Simulation summary

r2SCAN with spin–orbit coupling + Boltzmann transport with a constant mean free path gives Ru7B3 (space group P63mc) (r2SCAN structure) (remark: the same calculation in r2SCAN missed its lab check) an effective carrier density derived from the magnitude of the averaged Hall coefficient at 295 K of 2.79 ×10²² cm⁻³ and a 295 K Hall mobility per nm of MFP of 1.45 cm2/V·s.
r2SCAN + Boltzmann transport with a constant mean free path gives YAg2 (space group I4/mmm) (r2SCAN structure) (remark: this method missed its lab check) an effective carrier density derived from the magnitude of the averaged Hall coefficient at 295 K of 6.73 ×10²² cm⁻³ and a 295 K Hall mobility per nm of MFP of 0.560 cm2/V·s.